crystal	case	functional	remark	result
an O vacancy near the interface of amorphous Al2O3 on amorphous InGaZn4O7	5.0 Å into the amorphous InGaZn4O7 from interface 1, at a site bonded to 1 Ga + 3 Zn	HISS	one site in one model; a metastable level in HSE06; the glass itself may hold the carrier; includes a wider rearrangement of the stack; a lower structure may be missing; the same calculation in HSE06 missed its lab check	transition level above valence band of amorphous InGaZn4O7 (+2/+1) 3.17 eV
V_O with added N near the a-HfO2/a-InGaZn4O7 interface	2.7 Å deep in a-InGaZn4O7, measured from interface 1	TASK	one site in one model; the same calculation in HSE06 missed its lab check	transition level above valence band of amorphous InGaZn4O7 (0/-1) 1.13 eV